ordered SnS1.25Se0.75 [R3m] by DFT (LDA) (remark: doubtful) => direction-averaged hole mass mh (harmonic mean) 1.363 m0
In2GaAlN4 (indium gallium aluminum nitride) [Cm], under uniaxial strain of +2.25% in the [100] direction, other dimensions fixed by DFT-PBE => direction-averaged hole mass mh (harmonic mean) 0.245 m0, strain energy per atom 5.059 meV/atom, σ (uniaxial, tension positive) 5.455 GPa
calcium titanate (CaTiO3) [P4mm] by GLLB-SC (remark: doubtful) => direction-averaged hole mass mh (harmonic mean) 1.596 m0
Ca4Nb2O9 [P-3m1] by DFT (r2SCAN) (remark: doubtful) => direction-averaged hole mass mh (harmonic mean) 1.716 m0
cadmium chloride (CdCl2) [R-3m], (0001) plane strained biaxially by +3% by PBE+D3(BJ) (remark: doubtful) => direction-averaged hole mass mh (harmonic mean) 1.411 m0
Mg3Hf2O7 (magnesium hafnium oxide) [Cmc21] by DFT (r2SCAN) (remark: doubtful) => direction-averaged hole mass mh (harmonic mean) 1.075 m0
ordered ZnSe0.5Te0.5 [P3m1] by DFT (r2SCAN) => direction-averaged hole mass mh (harmonic mean) 0.275 m0
ordered Sn0.5Si0.5O2 [F-43m] by DFT-PBEsol (remark: doubtful) => direction-averaged hole mass mh (harmonic mean) 2.493 m0